L12 Mg3In [Pm-3m] by r²SCAN -> 5s orbital population per In atom (occupied states) 1.7, band center ε_5s − EF of occupied In states -5.62 eV, 5p orbital population per In atom (occupied states) 3.6, band center ε_5p − EF of occupied In states -2.48 eV
CaMgSn [P2_1/m, no. 11] by r²SCAN -> 5s orbital population per Sn atom (occupied states) 1.7, tin 5s band centre (filled states only, valence band top at zero) -7.50 eV, 5p orbital population per Sn atom (occupied states) 4.5, tin 5p band centre (filled states only, valence band top at zero) -2.04 eV
Y3Al4Sn2 [C2/m] by r²SCAN -> 5p orbital population per Sn atom (occupied states) 3.0, band center ε_5p − EF of occupied Sn states -3.25 eV
Sr2Pt2In3Sn [Cm, no. 8] by r²SCAN -> 5s orbital population per Sn atom (occupied states) 1.5, band center ε_5s − EF of occupied Sn states -7.49 eV, 5p orbital population per Sn atom (occupied states) 3.0, band center ε_5p − EF of occupied Sn states -2.93 eV